the aqueous cleavage of the Si-O bond of Si(OSiH3)3-OH (a cluster model of SiO2) by H3PO4, 3 further explicit waters, etchant at 1 mol/L, associative path / LC-ωPBE-D3(BJ)/SMD//B3LYP-D4 (remark: this method missed its lab check) / Gibbs free energy barrier at 25 °C (largest rise from the reactants or any preceding minimum) 64.7 kJ mol⁻¹ / log10 of the pseudo-first-order Eyring rate constant per bond in s⁻¹ at 25 °C and 1 mol/L etchant 1.5
an isolated pair of neutral Mn and Ge atoms, lowest electronic state found, relative to the separate atoms / scalar-relativistic CCSD(T) (remark: not checked against measurements; less sure, as one determinant describes the pair poorly) / two-body interaction energy at 1.1 Å separation 64.65 eV / two-body interaction energy at 1.4 Å separation 16.75 eV